First-principles data

Calculations on monoclinic rubidium hydrosulfide (RbHS) (P21/m, no. 11) with DFT (PBEsol) yield a static relative permittivity of 7.0.

Calculations on tetragonal cesium sodium magnesium phosphide CsNaMg2P2 (P4mm, no. 99) with r2SCAN meta-GGA yield a static relative permittivity of 11.5.